Relaxed structures from a DFT study of a vacancy of S next to a vacancy of Zn in ZnS (F-43m)

They can include metastable forms and reference structures, such as a clean host or a free molecule. Learned potentials proposed many of the starting structures, and made any amorphous part.

A periodic cell (127 S and 127 Zn atoms), relaxed in HSE06:
254
Lattice="-10.8506 10.8506 10.8506 10.8506 -10.8506 10.8506 10.8506 10.8506 -10.8506" pbc="T T T"
S 9.498 9.497 -9.499
Zn 10.815 8.145 -8.103
Zn 8.136 10.858 -8.137
S 6.785 9.491 -6.785
Zn 10.846 5.416 -5.413
Zn 8.13 8.136 -5.418
Zn 5.432 10.848 -5.427
S 14.917 4.068 -4.068
S 6.78 6.777 -4.068
S 12.205 6.78 -4.068
S 4.073 9.492 -4.072
S 9.497 9.491 -4.073
S 6.785 12.21 -4.073
Zn 16.274 2.711 -2.708
Zn 2.719 5.417 -2.714
Zn 8.136 5.415 -2.712
Zn 13.561 5.423 -2.705
Zn 5.424 8.131 -2.712
Zn 10.849 8.136 -2.708
Zn 8.139 10.848 -2.719
Zn 5.419 13.537 -2.707
S 4.068 1.358 -1.356
S 1.356 4.072 -1.353
S 6.782 4.065 -1.357
S 12.203 4.065 -1.361
S 4.068 6.781 -1.356
S 9.493 6.778 -1.359
S 1.355 9.494 -1.355
S 6.784 9.492 -1.361
S 4.072 12.187 -1.36
S 1.352 14.916 -1.347
Zn 10.838 0.006 -0.007
Zn 16.27 0.002 -0.003
Zn 2.725 2.709 -0.013
Zn 8.143 2.701 -0.007
Zn 13.56 2.715 -0.002
Zn 0.002 5.427 0.003
Zn 5.426 5.417 -0.006
Zn 10.852 5.422 -0.002
Zn 2.71 8.13 0.002
Zn 8.14 8.133 -0.003
Zn -0.004 10.838 0.009
Zn 5.435 10.833 0.007
Zn 2.726 13.523 -0.014
S 17.633 1.353 1.35
S 9.491 9.495 1.35
S 9.504 -1.358 1.362
S 4.103 -1.317 1.376
S 1.357 1.357 1.355
S 6.78 1.366 1.362
S 12.207 1.357 1.354
S -1.356 4.071 1.356
S 4.065 4.072 1.357
S 9.494 4.069 1.354
S 14.916 4.069 1.353
S 1.352 6.786 1.36
S 6.776 6.783 1.351
S 12.206 6.779 1.353
S -1.359 9.497 1.363
S 4.067 9.493 1.358
S 1.359 12.213 1.353
S 6.784 12.211 1.352
S -1.351 14.923 1.353
S 4.059 14.916 1.36
S 1.352 17.623 1.36
Zn 5.419 -2.719 2.739
Zn 16.271 -2.714 2.714
Zn 2.723 0.043 2.743
Zn 8.144 0.006 2.693
Zn 13.559 -0.008 2.699
Zn -0.001 2.72 2.713
Zn 5.431 2.721 2.704
Zn 10.85 2.712 2.706
Zn 16.282 2.721 2.704
Zn -2.707 5.432 2.725
Zn 2.709 5.427 2.711
Zn 8.13 5.421 2.699
Zn 13.575 5.438 2.716
Zn -0.015 8.131 2.728
Zn 5.423 8.133 2.714
Zn 10.859 8.145 2.704
Zn -2.73 10.834 2.74
Zn 2.703 10.838 2.716
Zn 8.145 10.849 2.714
Zn 5.432 13.528 2.747
Zn -0.008 13.556 2.72
Zn 2.726 16.29 2.753
S 4.072 -4.066 4.089
S 9.512 -4.058 4.085
S 1.36 -1.354 4.065
S 6.785 -1.353 4.065
S 12.213 -1.356 4.072
S 14.931 1.341 4.05
S -1.355 1.356 4.067
S 4.08 1.375 4.085
S 9.495 1.358 4.069
S 1.356 4.071 4.068
S 6.782 4.075 4.072
S 12.207 4.07 4.069
S 17.631 4.063 4.059
S -1.367 6.789 4.079
S 4.065 6.784 4.069
S 9.478 6.793 4.05
S -4.073 9.491 4.087
S 1.349 9.497 4.071
S 6.778 9.498 4.066
S 12.201 9.493 4.059
S -1.356 12.207 4.069
S 4.058 12.2 4.076
S -4.067 14.913 4.071
S 1.359 14.923 4.063
S -1.363 17.622 4.076
Zn 5.435 -5.433 5.443
Zn 10.864 -5.429 5.433
Zn 2.705 -2.703 5.443
Zn 8.139 -2.706 5.428
Zn 13.566 -2.718 5.423
Zn -0.002 0.007 5.427
Zn 5.432 0.002 5.428
Zn 10.849 -0.002 5.418
Zn -2.707 2.733 5.419
Zn 2.708 2.726 5.433
Zn 8.136 2.711 5.418
Zn 13.574 2.682 5.382
Zn -0.012 5.432 5.419
Zn 5.42 5.428 5.423
Zn 10.82 5.436 5.382
Zn -5.331 5.517 5.433
Zn 2.702 8.137 5.427
Zn 8.134 8.145 5.424
Zn -0.028 10.834 5.442
Zn 5.423 10.843 5.432
Zn -2.73 13.536 5.442
Zn 2.703 13.559 5.438
Zn -5.427 16.265 5.427
Zn -2.787 8.083 5.499
Zn -5.48 10.777 5.499
S 14.954 4.049 6.743
S 12.187 6.816 6.743
S 9.491 -6.775 6.781
S 6.784 -4.065 6.783
S 12.212 -4.068 6.787
S 4.073 -1.354 6.783
S 9.497 -1.352 6.784
S 1.362 1.353 6.781
S 6.785 1.359 6.784
S 12.211 1.361 6.779
S -1.347 4.063 6.783
S 4.07 4.075 6.787
S 9.498 4.073 6.779
S -4.138 6.822 6.85
S 1.352 6.782 6.781
S 6.779 6.786 6.779
S -6.742 9.426 6.85
S -1.375 9.491 6.785
S 4.064 9.493 6.782
S 9.497 9.498 6.778
S -4.073 12.189 6.785
S 1.349 12.204 6.779
S 6.778 12.21 6.778
S -6.781 14.916 6.781
S -1.359 14.913 6.779
Zn 13.252 5.115 7.773
Zn -2.721 5.517 8.044
Zn 10.859 -8.129 8.131
Zn 8.14 -5.422 8.143
Zn 5.424 -2.713 8.145
Zn 10.849 -2.718 8.14
Zn 2.715 0.002 8.143
Zn 8.13 -0.007 8.14
Zn 13.555 -0.018 8.128
Zn 0.008 2.721 8.131
Zn 5.42 2.712 8.14
Zn 10.815 2.678 8.131
Zn 2.704 5.432 8.137
Zn 8.12 5.418 8.128
Zn -0.021 8.146 8.13
Zn 5.418 8.138 8.138
Zn 10.824 8.132 8.144
Zn 2.702 10.849 8.139
Zn 8.134 10.852 8.131
Zn -5.418 13.543 8.13
Zn -0.015 13.548 8.145
Zn -2.787 10.777 8.193
S 9.478 -9.476 9.483
S 6.776 -6.776 9.493
S 4.068 -4.07 9.495
S 9.493 -4.067 9.497
S 1.361 -1.362 9.493
S 6.78 -1.357 9.498
S -1.338 1.341 9.483
S 9.487 1.35 9.504
S 4.071 1.356 9.497
S -4.03 4.05 9.459
S 1.359 4.069 9.497
S 6.78 4.068 9.496
S -1.355 6.781 9.495
S 4.068 6.781 9.495
S 9.474 6.785 9.491
S -4.138 9.426 9.454
S 1.352 9.495 9.494
S 6.779 9.497 9.49
S -1.367 12.197 9.487
S 4.065 12.207 9.492
Zn 10.82 -10.808 10.84
Zn -2.67 2.682 10.84
Zn -0.004 5.438 10.838
Zn 10.81 5.44 10.836
Zn 2.704 8.139 10.844
Zn -2.721 8.232 10.759
Zn -5.331 10.843 10.758
Zn 8.13 -8.124 10.854
Zn 5.426 -5.419 10.859
Zn 2.719 -2.712 10.859
Zn 8.136 -2.714 10.861
Zn 0.013 -0.007 10.854
Zn 5.424 -0.001 10.861
Zn 2.714 2.715 10.854
Zn 8.125 2.709 10.86
Zn 5.417 5.423 10.853
Zn 8.12 8.148 10.858
Zn -5.061 5.115 11.161
Zn -8.449 8.503 11.161
S 6.782 -4.068 12.211
S 4.069 -1.356 12.211
S 1.358 1.357 12.206
S 6.784 1.354 12.214
S -1.356 4.07 12.206
S 4.073 4.065 12.211
S -4.03 6.816 12.226
S 1.359 6.779 12.207
S 6.78 6.78 12.208
S 4.07 9.489 12.201
Zn 5.433 -2.705 13.584
Zn 2.719 0.006 13.575
Zn 0.006 2.712 13.564
Zn 5.418 2.698 13.578
Zn -2.67 5.436 13.593
Zn 2.714 5.422 13.561
Zn 8.125 5.416 13.567
Zn 0.008 8.145 13.554
S 4.068 -4.07 14.918
S 4.076 1.346 14.93
S -1.357 1.358 14.918
S -4.067 4.073 14.915
S 1.358 4.069 14.919
S 4.071 6.778 14.92
Zn 2.804 -2.618 16.284
Zn 0.02 0.006 16.27
Zn -2.706 2.711 16.278
Zn 2.719 2.701 16.27
S 1.35 1.366 17.633
Zn 2.804 -0.008 18.894
S 1.336 -1.317 20.31

A periodic cell (127 S and 127 Zn atoms, charge -2), relaxed in r2SCAN:
254
Lattice="-10.7804 10.7804 10.7804 10.7804 -10.7804 10.7804 10.7804 10.7804 -10.7804" pbc="T T T"
S 9.452 6.864 -6.853
S 12.002 9.414 -6.852
S 6.799 9.5 -6.799
S 9.366 12.067 -6.799
S 14.806 6.75 -6.745
S 6.736 14.815 -6.736
Zn 10.746 5.488 -5.481
Zn 13.378 8.12 -5.481
Zn 8.037 8.153 -5.471
Zn 5.457 10.73 -5.457
Zn 10.713 10.83 -5.471
Zn 8.137 13.41 -5.456
Zn 5.393 5.41 -5.393
Zn 16.154 5.401 -5.395
Zn 5.404 16.152 -5.404
S 9.445 4.085 -4.083
S 6.752 6.744 -4.055
S 12.112 6.754 -4.065
S 9.432 9.434 -4.057
S 6.736 12.13 -4.051
S 4.042 4.042 -4.042
S 14.823 4.043 -4.043
S 4.047 9.438 -4.047
S 4.044 14.822 -4.044
Zn 5.373 2.69 -2.684
Zn 10.778 2.724 -2.723
Zn 16.173 2.693 -2.676
Zn 2.681 5.368 -2.681
Zn 8.081 5.399 -2.71
Zn 13.461 5.405 -2.718
Zn 5.393 8.081 -2.716
Zn 10.761 8.105 -2.717
Zn 2.705 10.776 -2.705
Zn 8.086 10.78 -2.73
Zn 5.404 13.462 -2.714
Zn 2.7 16.166 -2.7
S 9.439 1.361 -1.361
S 6.737 4.04 -1.351
S 12.131 4.046 -1.355
S 4.04 6.73 -1.351
S 14.82 6.735 -1.355
S 6.738 9.431 -1.353
S 1.352 14.816 -1.352
S 4.025 1.341 -1.335
S 1.332 4.021 -1.332
S 9.434 6.737 -1.349
S 1.348 9.435 -1.347
S 4.043 12.13 -1.347
S 1.311 20.203 -1.31
S 20.232 1.233 -1.221
Zn 5.377 -0.006 0.008
Zn 10.788 0.008 -0.004
Zn 2.598 2.604 0.035
Zn 8.084 2.695 -0.003
Zn 13.497 2.693 -0.005
Zn -0.019 5.369 0.019
Zn 5.362 5.363 0.002
Zn 10.783 5.391 -0.006
Zn 16.173 5.369 -0.004
Zn 2.695 8.08 -0.003
Zn 8.078 8.081 -0.008
Zn 13.475 8.083 -0.006
Zn -0.001 10.779 0.002
Zn 5.393 10.778 -0.009
Zn 2.698 13.476 0.001
Zn 0.012 16.185 -0.012
Zn 5.39 16.168 0.001
Zn 2.683 18.854 -0.012
Zn 16.252 0.049 0.068
Zn 18.817 2.614 0.067
Zn -0.277 21.145 0.278
S 4.031 -1.348 1.347
S 14.837 -1.346 1.349
S 1.221 1.233 1.329
S 6.736 1.349 1.348
S 12.133 1.348 1.346
S -1.348 4.028 1.349
S 4.001 4.002 1.336
S 9.433 4.042 1.347
S 1.349 6.737 1.347
S 6.724 6.725 1.342
S 12.128 6.738 1.349
S -1.35 9.429 1.35
S 4.043 9.433 1.347
S 9.431 9.435 1.344
S 6.733 12.133 1.349
S -1.347 14.835 1.347
S 1.311 17.555 1.337
S 9.437 -1.345 1.35
S 17.58 1.286 1.414
S 14.827 4.039 1.353
S 1.347 12.127 1.353
S 4.029 14.837 1.356
Zn -0.277 19.144 2.279
Zn 16.237 2.629 2.644
Zn 5.377 -2.687 2.689
Zn 10.788 -2.699 2.703
Zn 16.252 -2.627 2.744
Zn 2.63 -0.005 2.69
Zn 8.086 0.003 2.698
Zn 13.51 -0.001 2.694
Zn -0.067 2.615 2.745
Zn 5.368 2.689 2.696
Zn 10.79 2.692 2.692
Zn -2.694 5.356 2.694
Zn 2.687 5.375 2.699
Zn 8.079 5.388 2.695
Zn 13.486 5.38 2.69
Zn 0.004 8.078 2.703
Zn 5.391 8.083 2.696
Zn 10.779 8.087 2.694
Zn -2.698 10.78 2.698
Zn 2.698 10.78 2.701
Zn 8.083 10.783 2.695
Zn -0.008 13.489 2.689
Zn 5.382 13.484 2.698
Zn -2.689 16.236 2.689
Zn 2.654 16.213 2.679
S 6.736 -1.347 4.044
S 12.133 -1.349 4.043
S 4.019 1.336 4.031
S 14.832 1.35 4.045
S 9.432 1.353 4.048
S 1.342 4.031 4.028
S 6.727 4.042 4.043
S 12.127 4.043 4.045
S -1.346 6.733 4.043
S 4.045 6.735 4.044
S 9.428 6.739 4.042
S -4.048 9.434 4.048
S 6.737 9.434 4.044
S -1.348 12.13 4.043
S -4.03 14.848 4.03
S 1.336 14.841 4.035
S 9.439 -4.056 4.056
S 1.361 9.427 4.056
S 4.044 12.129 4.053
Zn 10.779 -5.418 5.419
Zn 8.084 -2.698 5.39
Zn 13.497 -2.699 5.388
Zn 5.368 0.001 5.384
Zn 10.79 -0.003 5.387
Zn 2.676 2.693 5.388
Zn 8.083 2.704 5.399
Zn 13.495 2.682 5.377
Zn 0.004 5.369 5.388
Zn 5.395 5.401 5.407
Zn 10.78 5.387 5.39
Zn -2.692 8.076 5.387
Zn 2.723 8.088 5.419
Zn 8.091 8.093 5.404
Zn -5.398 10.784 5.399
Zn 0.003 10.782 5.39
Zn 5.397 10.781 5.412
Zn 10.773 10.775 5.404
Zn -2.695 13.498 5.383
Zn 2.684 13.493 5.385
Zn 8.085 13.469 5.412
S 12.131 -4.05 6.741
S 6.737 -4.046 6.735
S 4.001 -1.359 6.697
S 9.433 -1.348 6.737
S 1.342 1.333 6.726
S 6.727 1.348 6.737
S 12.127 1.35 6.737
S -1.353 4.039 6.734
S 4.043 4.044 6.739
S -4.044 6.739 6.738
S 1.355 6.735 6.741
S 12.132 6.734 6.731
S -1.347 9.433 6.737
S 9.434 9.432 6.75
S -4.043 12.139 6.737
S 1.351 12.129 6.735
S 9.445 -6.779 6.78
S 9.425 4.057 6.752
S 6.745 6.75 6.755
S -6.752 9.442 6.752
S 4.083 9.421 6.78
S 6.75 12.116 6.762
Zn 8.081 -5.406 8.094
Zn 5.362 -2.693 8.058
Zn 10.783 -2.701 8.086
Zn 2.687 0.004 8.07
Zn 8.079 -0.001 8.083
Zn 0.004 2.693 8.064
Zn 5.395 2.712 8.096
Zn 10.78 2.695 8.082
Zn -2.69 5.38 8.076
Zn 2.717 5.404 8.099
Zn 8.101 5.432 8.127
Zn -5.39 8.087 8.082
Zn 0.006 8.083 8.086
Zn 10.793 8.074 8.099
Zn -8.127 10.764 8.127
Zn -2.694 10.787 8.083
Zn 2.71 10.785 8.094
Zn 10.746 -8.176 8.183
Zn 5.481 8.12 8.183
Zn 8.091 10.775 8.151
S 6.753 -6.75 9.439
S 9.434 -4.044 9.432
S 6.725 -1.354 9.42
S 1.349 -1.349 9.432
S -1.346 1.348 9.428
S 4.045 1.349 9.43
S 9.428 1.347 9.434
S -4.044 4.043 9.434
S 1.355 4.046 9.43
S 6.745 4.06 9.445
S -6.73 6.734 9.429
S -1.349 6.738 9.433
S 4.064 6.753 9.448
S -4.041 9.438 9.434
S 1.349 9.432 9.432
S 4.055 12.113 9.438
S 9.443 6.775 9.47
S 6.852 9.414 9.559
Zn 8.078 -2.703 10.776
Zn 0.004 0.008 10.773
Zn 5.391 0.001 10.778
Zn -2.692 2.692 10.771
Zn 2.723 2.723 10.783
Zn 8.091 2.709 10.788
Zn 0.006 5.391 10.778
Zn 5.481 5.488 10.815
Zn -2.694 8.087 10.782
Zn 2.717 8.105 10.8
Zn 8.499 8.363 11.058
S 6.738 -4.048 12.126
S 4.043 -1.348 12.128
S 6.737 1.349 12.129
S 1.361 1.361 12.122
S -1.347 4.042 12.128
S 4.083 4.085 12.116
S -4.041 6.739 12.133
S 1.349 6.737 12.127
S 6.852 6.864 12.109
Zn 5.393 -2.704 13.473
Zn 2.698 0.006 13.475
Zn 0.003 2.695 13.477
Zn 5.397 2.717 13.476
Zn -2.694 5.388 13.482
Zn 2.71 5.399 13.48
S 4.043 -4.042 14.825
S 1.347 -1.342 14.822
S -1.348 1.348 14.825
S 4.044 1.358 14.824
S -4.043 4.041 14.834
S 1.351 4.04 14.824
S 4.055 6.744 14.808
Zn 2.698 -2.694 16.171
Zn 2.685 2.69 16.188
S 1.336 1.34 17.536

A periodic cell (127 S and 127 Zn atoms, charge -2), relaxed in HSE06:
254
Lattice="-10.8506 10.8506 10.8506 10.8506 -10.8506 10.8506 10.8506 10.8506 -10.8506" pbc="T T T"
Zn 8.154 10.846 -8.149
S 6.782 9.505 -6.781
Zn 10.847 5.426 -5.425
Zn 8.144 8.141 -5.432
Zn 5.426 10.873 -5.419
S 9.494 4.07 -4.07
S 14.924 4.07 -4.068
S 6.786 6.783 -4.073
S 12.207 6.787 -4.068
S 4.069 9.497 -4.07
S 9.493 9.505 -4.07
S 6.77 12.23 -4.058
S 4.052 15.04 -3.96
Zn 16.281 2.71 -2.712
Zn 8.135 5.417 -2.71
Zn 13.565 5.427 -2.712
Zn 5.427 8.138 -2.715
Zn 10.848 8.144 -2.712
Zn 2.72 10.865 -2.707
Zn 8.131 10.873 -2.713
Zn 5.419 13.628 -2.707
Zn 2.973 16.537 -2.317
S 14.919 1.356 -1.356
S 1.355 4.068 -1.356
S 6.782 4.064 -1.355
S 12.208 4.07 -1.358
S 4.071 6.778 -1.359
S 9.494 6.782 -1.356
S 6.782 9.497 -1.357
S 4.068 12.219 -1.356
S 1.387 14.951 -1.343
Zn 5.028 16.536 -0.26
Zn 2.973 18.592 -0.26
Zn 10.83 -0.001 0.005
Zn 16.277 0 0.002
Zn 2.732 2.69 -0.02
Zn 8.136 2.693 0.005
Zn 13.561 2.714 0.006
Zn 0.001 5.42 0.002
Zn 5.432 5.417 0.004
Zn 10.852 5.424 0.006
Zn 2.714 8.137 -0.002
Zn 8.137 8.139 0.002
Zn 5.419 10.865 -0.008
Zn 2.7 13.576 0.013
Zn 0.012 16.264 0.013
S 1.372 1.334 1.34
S 6.774 12.224 1.345
S 4.055 14.95 1.326
S 1.387 17.619 1.326
S -1.34 20.338 1.345
S 14.914 -1.344 1.368
S 6.769 1.348 1.353
S 12.205 1.361 1.365
S 17.633 1.354 1.358
S -1.352 4.061 1.358
S 4.068 4.068 1.357
S 9.498 4.068 1.365
S 14.919 4.069 1.358
S 1.357 6.783 1.355
S 6.794 6.776 1.368
S 12.206 6.781 1.358
S -1.357 9.496 1.355
S 4.074 9.494 1.356
S 9.491 9.496 1.358
S 1.351 12.199 1.361
Zn 2.747 -0.087 2.619
Zn 16.275 -2.707 2.715
Zn 8.136 -0.001 2.694
Zn 13.565 0.027 2.739
Zn 0.014 2.69 2.698
Zn 5.43 2.698 2.704
Zn 10.865 2.727 2.735
Zn 16.28 2.721 2.727
Zn -2.714 5.421 2.732
Zn 2.71 5.419 2.711
Zn 8.164 5.428 2.739
Zn 13.583 5.445 2.735
Zn -0.009 8.133 2.721
Zn 5.431 8.138 2.715
Zn 10.859 8.143 2.727
Zn -2.727 10.837 2.731
Zn 2.713 10.851 2.716
Zn 8.133 10.867 2.702
Zn -0.006 13.558 2.718
Zn 5.409 13.601 2.675
Zn -2.713 16.277 2.716
Zn 2.7 16.263 2.7
Zn 0.038 18.973 2.675
S 6.77 -1.367 4.046
S 4.058 1.318 4.03
S 14.919 -4.069 4.069
S 1.368 -1.363 4.052
S 12.204 -1.355 4.072
S -1.355 1.355 4.067
S 9.496 1.358 4.07
S 14.909 1.396 4.107
S 1.354 4.061 4.065
S 6.783 4.067 4.072
S 12.222 4.085 4.091
S 17.62 4.072 4.077
S -1.357 6.785 4.069
S 4.069 6.782 4.069
S 9.533 6.771 4.107
S -4.067 9.497 4.076
S 1.357 9.496 4.069
S 6.792 9.495 4.07
S 12.21 9.483 4.077
S -1.358 12.205 4.071
S 4.076 12.218 4.058
S -4.068 14.921 4.069
S 1.351 14.915 4.077
S -1.345 17.64 4.058
Zn 2.72 -2.719 5.411
Zn 8.131 -2.712 5.403
Zn 13.56 -2.711 5.426
Zn 0.01 -0.005 5.409
Zn 5.426 -0.007 5.403
Zn 10.861 0.017 5.43
Zn -2.715 2.732 5.427
Zn 2.715 2.687 5.398
Zn 8.154 2.724 5.43
Zn -0.02 5.421 5.426
Zn 5.426 5.423 5.426
Zn 2.703 8.135 5.428
Zn 8.16 8.139 5.432
Zn -0.019 10.837 5.439
Zn 5.428 10.858 5.418
Zn -2.727 13.545 5.439
Zn 2.713 13.56 5.426
Zn -5.429 16.267 5.428
Zn 13.597 2.807 5.512
Zn -5.375 5.492 5.504
Zn 10.944 5.46 5.512
Zn -2.776 8.087 5.488
Zn -5.477 10.788 5.488
S 6.782 -4.068 6.779
S 12.194 -4.074 6.769
S 4.069 -1.356 6.779
S 9.493 -1.356 6.771
S 1.354 1.354 6.78
S 6.782 1.355 6.771
S 12.218 1.373 6.789
S -1.365 4.072 6.793
S 4.063 4.057 6.769
S 9.511 4.081 6.789
S -4.12 6.84 6.832
S 1.351 6.78 6.781
S 6.783 6.783 6.781
S -6.724 9.444 6.832
S -1.364 9.497 6.779
S 4.07 9.499 6.777
S 9.517 9.483 6.793
S -4.067 12.2 6.779
S 1.357 12.207 6.78
S 6.792 12.206 6.781
S 12.327 6.765 6.89
Zn 8.137 -5.428 8.136
Zn 13.559 -5.433 8.13
Zn 5.427 -2.71 8.138
Zn 10.848 -2.713 8.132
Zn 2.71 0 8.136
Zn 8.144 0.007 8.135
Zn -0.015 2.721 8.133
Zn 5.425 2.71 8.132
Zn 2.704 5.422 8.13
Zn 8.151 5.433 8.144
Zn -2.792 5.492 8.087
Zn -0.035 8.138 8.138
Zn 5.425 8.141 8.135
Zn 10.915 8.132 8.144
Zn -8.072 10.772 8.087
Zn 2.703 10.848 8.141
Zn 8.16 10.844 8.137
Zn -5.426 13.529 8.138
Zn -0.009 13.555 8.143
Zn 10.889 2.751 8.154
Zn -2.776 10.788 8.189
S -4.12 9.444 9.436
S 6.794 -6.794 9.5
S 4.071 -4.066 9.498
S 9.494 -4.069 9.494
S 6.786 -1.352 9.493
S 12.207 -1.357 9.489
S 1.344 -1.344 9.5
S -1.395 1.396 9.505
S 4.068 1.356 9.494
S 9.505 1.368 9.486
S 1.354 4.069 9.495
S 6.78 4.07 9.489
S -4.179 4.19 9.511
S -1.37 6.783 9.493
S 4.065 6.784 9.492
S 9.506 6.781 9.495
S -9.374 9.385 9.511
S 1.351 9.495 9.496
S 6.783 9.495 9.493
S -6.78 12.194 9.492
S -1.357 12.207 9.491
Zn 8.165 -8.164 10.848
Zn -0.027 0.027 10.848
Zn 10.847 0 10.85
Zn 8.137 2.709 10.85
Zn -2.8 2.807 10.816
Zn -0.023 5.445 10.831
Zn 5.424 5.427 10.849
Zn 8.151 8.132 10.843
Zn -2.792 8.189 10.784
Zn -10.757 10.764 10.816
Zn -5.375 10.772 10.784
Zn 5.432 -5.429 10.859
Zn 2.709 -2.705 10.859
Zn 8.135 -2.715 10.859
Zn 5.422 -0.003 10.859
Zn 2.706 2.714 10.852
Zn 2.704 8.146 10.854
S -4.178 6.765 12.087
S -6.799 9.385 12.087
S 6.782 -4.071 12.211
S 4.067 -1.355 12.212
S 1.347 1.361 12.208
S 6.783 1.356 12.206
S -1.379 4.085 12.191
S 4.07 4.07 12.206
S 9.485 4.064 12.212
S 1.354 6.781 12.207
S 6.78 6.787 12.206
S -1.365 9.483 12.204
Zn -0.023 2.727 13.549
Zn -2.8 5.46 13.469
Zn -5.432 8.132 13.498
Zn 5.424 -2.713 13.598
Zn 2.707 -0.001 13.583
Zn 5.42 2.704 13.572
Zn 2.706 5.424 13.562
Zn -0.015 8.143 13.555
S 4.07 -4.067 14.933
S -1.358 1.358 14.918
S 4.072 1.356 14.92
S -4.076 4.081 14.903
S 1.347 4.068 14.915
S -6.783 6.781 14.908
S -1.395 6.771 14.88
Zn -0.027 5.428 16.249
Zn 0.018 -0.001 16.277
Zn -2.718 2.724 16.259
Zn 2.707 2.693 16.277
Zn -5.432 5.433 16.262
Zn 2.779 -2.662 16.354
S 1.359 1.348 17.644
S -1.36 4.067 17.631
S 4.067 4.064 17.631
Zn 0.008 2.698 18.984
S -1.317 1.318 20.355
